Calculated properties

[r²SCAN+rVV10 with HSE06 band edges] anti-Ruddlesden-Popper Na4OI2(001)/zircon-type ZrSiO4(110) interface: valence-band edge of the film above that of the substrate = 3.57 eV, conduction-band edge of the film above that of the substrate = 0.808 eV
[r²SCAN+rVV10] Fd-3m Lu2Sn2O7(110) on Pm-3m KTaO3(110): work of separation (WoS) = 1.25 J/m^2, shortest nearest-neighbor distance across the interface = 2.00 Å, interface dipole = -0.971 eV